PtSSe-on-ZrS₂ bilayer, AbC CbA stacked, with the PtSSe layer ordered S-Pt-Se upward, stacking written from the bottom layer up, anion sites capitalized, lattice mismatch fully accommodated by strain by DFT (LDA) (remark: not checked against measurements) → total energy relative to the AbC AcB stacking 73.71 meV per unit cell, d_int (distance between the layers' facing atomic planes) 3.388 Å, electrostatic potential of the top vacuum region relative to the bottom one 926.9 mV
CdCl₂ on SnSe₂ in antiparallel AbC CbA stacking, stacking written from the bottom layer up, anion sites capitalized, lattice mismatch fully accommodated by strain by r2SCAN+rVV10 (remark: not checked against measurements) → total energy relative to the AbC AcB stacking 63.29 meV per unit cell, d_int (distance between the layers' facing atomic planes) 3.789 Å, electrostatic potential of the top vacuum region relative to the bottom one 31.9 mV
ZrSSe (Se-Zr-S upward) on PtSe₂, AbC BaC stacked heterobilayer, stacking written from the bottom layer up, anion sites capitalized, lattice mismatch fully accommodated by strain by optB86b-vdW (remark: not checked against measurements; sensitive to the choice of valence shells) → total energy relative to the AbC AcB stacking -16.60 meV per unit cell, d_int (distance between the layers' facing atomic planes) 2.986 Å
bilayer of BiTeI (Te-Bi-I from the bottom) in AbC BaC stacking, stacking listed bottom to top, anions in uppercase by rev-vdW-DF2 (remark: not checked against measurements; sensitive to the choice of valence shells) → total energy relative to the AbC AcB stacking -3.65 meV per unit cell, d_int (distance between the layers' facing atomic planes) 3.187 Å
ZrSSe (Se-Zr-S upward) on SnSe₂, AbC BaC stacked heterobilayer, stacking written from the bottom layer up, anion sites capitalized, lattice mismatch fully accommodated by strain by DFT (LDA) (remark: not checked against measurements) → total energy relative to the AbC AcB stacking -18.50 meV per unit cell, d_int (distance between the layers' facing atomic planes) 2.831 Å, electrostatic potential of the top vacuum region relative to the bottom one -62.4 mV, interlayer shear mode frequency in the rigid-layer approximation 18.3 cm⁻¹, interlayer breathing mode of rigid layers 35.2 cm⁻¹
bilayer of BiTeBr (Br-Bi-Te from the bottom) on BiTeBr (Te-Bi-Br from the bottom) in AbC CbA stacking, stacking listed bottom to top, anions in uppercase by optB86b-vdW (remark: not checked against measurements; sensitive to the choice of valence shells) → total energy relative to the AbC AcB stacking 83.72 meV per unit cell, d_int (distance between the layers' facing atomic planes) 3.710 Å
antiparallel bilayer of CdI2-type ZnBr2 on SnSe2 midway between AbC AcB and AbC BaC stacking, stacking written from the bottom layer up, anion sites capitalized, lattice mismatch fully accommodated by strain by r2SCAN+rVV10 (remark: not checked against measurements) → total energy relative to the AbC AcB stacking 13.70 meV per unit cell, d_int (distance between the layers' facing atomic planes) 3.367 Å, electrostatic potential of the top vacuum region relative to the bottom one 82.9 mV
vertically stacked bilayer of ZrSSe over HfSe₂ (ZrSSe ordered S-Zr-Se from below) at the midway point between AbC AcB and AbC BaC stacking, stacking written from the bottom layer up, anion sites capitalized, lattice mismatch fully accommodated by strain by DFT (LDA) (remark: not checked against measurements; rough, as the gap is nearly or fully closed) → total energy relative to the AbC AcB stacking 8.04 meV per unit cell, d_int (distance between the layers' facing atomic planes) 3.000 Å, electrostatic potential of the top vacuum region relative to the bottom one -103.2 mV
PtSSe (Se-Pt-S upward) on PtS₂, AbC BaC stacked heterobilayer, stacking written from the bottom layer up, anion sites capitalized, lattice mismatch fully accommodated by strain by optB86b-vdW (remark: not checked against measurements; sensitive to the choice of valence shells) → total energy relative to the AbC AcB stacking 13.73 meV per unit cell, d_int (distance between the layers' facing atomic planes) 2.904 Å
AbC CbA-derived HfSSe/HfSe₂ bilayer with the upper HfSSe layer translated by 5/6 of the long diagonal, Se-Hf-S from the bottom, heterostructure strained to a common lattice, labels start at the bottom plane, capital letters mark anions, AbC AcB stacking sits at 1/3 by r2SCAN+rVV10 (remark: not checked against measurements) → total energy relative to the AbC AcB stacking 41.94 meV per unit cell, d_int (distance between the layers' facing atomic planes) 3.500 Å, electrostatic potential of the top vacuum region relative to the bottom one 58.0 mV